DFT-LDA predicts that monoclinic Nb$_{2}$W$_{2}$SSe$_{7}$ [No. 6] (remark: doubtful: it includes the strain energy of another functional's geometry) has an E$_{form}$ of -0.78 eV/atom.
rVV10 predicts that rhombohedral ReLi$_{2}$Cl$_{6}$ [No. 148] (remark: not the ground state) has an E$_{form}$ of -1.34 eV/atom.
DFT-LDA predicts that rhombohedral PtCo$_{3}$SiS$_{2}$ [No. 166] (remark: doubtful: it includes the strain energy of another functional's geometry) has an E$_{form}$ of -0.21 eV/atom.
GGA-PBE gives PtAg [P4/mmm] an E$_{form}$ of 0.05 eV/atom.
GGA-PBE gives cubic Sc$_{6}$Al$_{2}$CN [No. 225] an E$_{form}$ of -0.87 eV/atom.
GGA-PBEsol gives tetragonal ZnSc$_{2}$GeO$_{6}$ [No. 87] an E$_{form}$ of -2.34 eV/atom.
GGA-PBE gives orthorhombic CoSi$_{2}$ [No. 64] an E$_{form}$ of -0.41 eV/atom. Experimentally, CoSi2 (Fm-3m) has a formation enthalpy of -24.6 kcal/mol (298 K).
AM05 predicts that rhombohedral ordered In$_{0.4}$Ga$_{0.6}$Sb [No. 160] has an E$_{form}$ of -0.10 eV/atom.
LAK predicts that CaSrSn2O6 [P4/mmm] (remark: doubtful: it includes the strain energy of another functional's geometry) has an E$_{form}$ of -2.49 eV/atom.
GGA-PBEsol predicts that RuCuAl [I4mm] (remark: doubtful: it includes the strain energy of another functional's geometry) has an E$_{form}$ of -0.15 eV/atom.
GGA-PBE predicts that monoclinic Mg$_{5}$MnSe$_{2}$Te$_{4}$ [No. 8] has an E$_{form}$ of -0.86 eV/atom.
MACE-MPA-0 (machine-learned potential) predicts that La2MnN2Cl2 [I4/mmm] (remark: doubtful: it relaxed to a cell whose proportions differ from the given one's by over 8%) has an E$_{form}$ of -1.65 eV/atom.
GGA-PBE predicts that monoclinic LaTaO$_{4}$ [No. 13] has an E$_{form}$ of -3.24 eV/atom.
DFT-LDA gives monoclinic Mo$_{2}$Sn$_{2}$S$_{5}$Se$_{3}$ [No. 8] an E$_{form}$ of -0.53 eV/atom.
GGA-PBE gives rhombohedral NiFe [No. 166] an E$_{form}$ of 0.00 eV/atom.
MS2 predicts that In3BP4 [P-43m] has an E$_{form}$ of -0.09 eV/atom.